tetragonal Al3V intermetallic (I4/mmm, #139), anti-site disordering, D0₂₂ structure, long-range order parameter S = 0.75, with 1 for perfect order and 0 for a random alloy | r2SCAN on PBEsol geometries (remark: run without spin, though such a defect may be magnetic) | Fermi-level DOS per atom 0.42 states/(eV atom) | per-atom energy increase over the pristine crystal 0.125 eV atom⁻¹
cubic RuAl intermetallic (Pm-3m, #221), free-standing [110] nanowire (d = 1.2 nm), 36-atom Al18Ru18 repeat unit | RPBE on rescaled r2SCAN geometries (remark: functionals differ widely on its moments) | Fermi-level DOS per atom 0.970 states/(eV atom)
TiSi2 (Fddd), free-standing 1.32 nm diameter [010] nanowire, with a the shortest axis and c the longest, 81 atoms per repeat, as Ti27Si54 | RPBE on rescaled r2SCAN geometries (remark: partly reconstructed from the ideal cut) | Fermi-level DOS per atom 0.487 states/(eV atom)
hexagonal Ti (P63/mmc, #194), randomly distributed N interstitials, defect-to-lattice-site ratio 6.2:100 | DFT-PBEsol | Fermi-level DOS per atom 0.81 states/(eV atom)
TiSi (Pnma), randomly placed interstitial O atoms, 6.2 per 100 lattice sites | DFT-PBEsol | Fermi-level DOS per atom 0.39 states/(eV atom)
tetragonal NbAs (niobium arsenide) (I41md, #109), free-standing [110] nanowire (d = 0.8 nm), 14-atom Nb7As7 repeat unit | RPBE on rescaled r2SCAN geometries (remark: partly reconstructed from the ideal cut) | Fermi-level DOS per atom 0.467 states/(eV atom)
cubic Ir (Fm-3m, #225), randomly distributed O interstitials, defect-to-lattice-site ratio 12.0:100 | r2SCAN on PBEsol geometries | Fermi-level DOS per atom 0.89 states/(eV atom)
cubic TiN (titanium nitride) (Fm-3m, #225), hydrogen atoms randomly occupying nitrogen lattice sites, c = 12.0/100 per lattice site, or 24% relative to N sites only | r2SCAN on PBEsol geometries | Fermi-level DOS per atom 0.40 states/(eV atom)
cubic ZrN (zirconium nitride) (Fm-3m, #225), unsupported (100) film with a thickness of 0.92 nm, made, thickness of 4 atomic planes | RPBE on rescaled r2SCAN geometries | Fermi-level DOS per atom 0.435 states/(eV atom)
hexagonal Ti3Al intermetallic (P63/mmc, #194), titanium atoms randomly occupying aluminum lattice sites, c = 6.2/100 per lattice site, or 25% relative to Al sites only | DFT-PBEsol | Fermi-level DOS per atom 0.68 states/(eV atom)
cubic Ag (Fm-3m, #225), unsupported (100) film with a thickness of 0.62 nm, made, thickness of 3 atomic planes | RPBE on rescaled r2SCAN geometries | Fermi-level DOS per atom 0.330 states/(eV atom)
cubic IrAl intermetallic (Pm-3m, #221), free-standing [111] nanowire (d = 0.57 nm), 10-atom Al5Ir5 repeat unit | RPBE on rescaled r2SCAN geometries | smearing-broadened DOS(E_F) for an in-gap Fermi level 0.442 states/(eV atom)
hexagonal MoP (molybdenum phosphide) (P-6m2, #187), unsupported (0001) film with a thickness of 3.02 nm, made, 19 atomic layers, symmetric P termination | PBEsol on rescaled r2SCAN geometries | Fermi-level DOS per atom 0.466 states/(eV atom)
hexagonal Co (P63/mmc, #194), free-standing [0001] nanowire (d = 1.05 nm), 33 atoms in one repeat length | DFT-PBEsol (remark: a lower magnetic state may have been missed) | Fermi-level DOS per atom 0.833 states/(eV atom)
tetragonal CuAl2 intermetallic (I4/mcm, #140), unsupported (110) film with a thickness of 0.99 nm, made, atomic layers: 9, termination: Al on both faces, as-cut spacing to next Al layer: 1.35 Å | RPBE on rescaled r2SCAN geometries | Fermi-level DOS per atom 0.407 states/(eV atom)
Rh (Fm-3m), free-standing 1.14 nm thick (100) film, 6 atomic layers, with 6.9 N atoms/nm² adsorbed in an ordered layer on the top face | PBEsol on rescaled r2SCAN geometries | N(E_F) per atom of the conductor 1.63 states/(eV atom)